breaking of the Si-N bond by F⁻(aq) in silicon nitride modeled as the cluster Si(NH2)2(OH)-NHSiH3, etchant 1 mol dm⁻³, 1 additional explicit solvent water, associative mechanism by ωB97M-V/C-PCM//B3LYP-D4 (remark: this method missed its lab check; in ωB97M-V/SMD it lies below a neighboring minimum, so is no barrier from that side; with so few waters the separated reactants lie too high, so the etchant seems too reactive) -> Gibbs energy of the third transition state relative to the separated reactants (Si-N breaks and H transfer, 25 °C) 54.5 kJ/mol
aqueous-phase attack of the OH⁻ ion that cleaves the Si–N bond of SiF3-NHSiH3 (a cluster representing silicon nitride), 4 additional explicit H₂O, etchant at 1 mol L⁻¹, associative reaction path by DLPNO-CCSD(T)/CBS//B3LYP-D4 plus ωB97M-V/SMD solvation (remark: this method missed its lab check; in ωB97M-V/SMD it lies below a neighboring minimum, so is no barrier from that side) -> Gibbs energy of the third transition state relative to the separated reactants (H transfer, 25 °C) -15.9 kJ/mol, Gibbs energy of the fourth transition state relative to the separated reactants (Si-N breaks, 25 °C) -36.7 kJ/mol